First-principles data

Calculations on a WTeSe/MgAl2Se4 heterobilayer with r2SCAN+rVV10 with HSE06 band edges yield a CBM of WTeSe relative to MgAl2Se4 of -0.618 eV. Calculations on a PtTeS/PtSeTe heterobilayer with r2SCAN+rVV10 with HSE06 band edges (remark: unreliable, as it has next to no gap) yield a CBM of PtTeS relative to PtSeTe of -1.087 eV. Calculations on a PtTeS/MoS2 heterobilayer with r2SCAN+rVV10 with HSE06 band edges yield a CBM of PtTeS relative to MoS2 of -1.067 eV. With r2SCAN+rVV10 with HSE06 band edges, we obtain for a SnSe2/GeH heterobilayer (remark: unreliable, as it has next to no gap) a CBM of SnSe2 relative to GeH of -1.564 eV. With r2SCAN+rVV10 with HSE06 band edges, we obtain for a PtSeS/PtS2 heterobilayer a CBM of PtSeS relative to PtS2 of -0.326 eV. Calculations on a Mo0.25W0.75Te2/HfSe2 heterobilayer with r2SCAN+rVV10 with HSE06 band edges (remark: unreliable, as it has next to no gap) yield a CBM of Mo0.25W0.75Te2 relative to HfSe2 of 1.056 eV. Calculations on a GeI2/GaS heterobilayer with r2SCAN+rVV10 with HSE06 band edges yield a CBM of GeI2 relative to GaS of -0.075 eV. With r2SCAN+rVV10 with HSE06 band edges, we obtain for a Mo0.5W0.5Se2/PtS2 heterobilayer a CBM of Mo0.5W0.5Se2 relative to PtS2 of 0.520 eV. With r2SCAN+rVV10 with HSE06 band edges, we obtain for a WSeS/Mo0.5W0.5S2 heterobilayer a CBM of WSeS relative to Mo0.5W0.5S2 of -0.003 eV. With r2SCAN+rVV10 with HSE06 band edges, we obtain for a WTeS/MoSTe heterobilayer a CBM of WTeS relative to MoSTe of -1.032 eV. With r2SCAN+rVV10 with HSE06 band edges, we obtain for a GaS/Mo0.25W0.75Se2 heterobilayer a CBM of GaS relative to Mo0.25W0.75Se2 of 0.085 eV. With r2SCAN+rVV10 with HSE06 band edges, we obtain for HfSe2 on HfSeS a CBM of HfSe2 relative to HfSeS of -0.019 eV.